Computed values

* cubic dysprosium(III) oxide, Nb replacing Dy, Wyckoff 8a site, 6-fold coordinated by O, mean neighbour distance 2.28 Å: r2SCAN meta-GGA distance from the Nb atom to its nearest neighbour, O (charge 0) 2.19 Å, displacement of the Nb atom from the lattice site (charge 0) 0.00 Å, distance from the Nb atom to its nearest neighbour, O (charge -1) 2.31 Å, displacement of the Nb atom from the lattice site (charge -1) 0.01 Å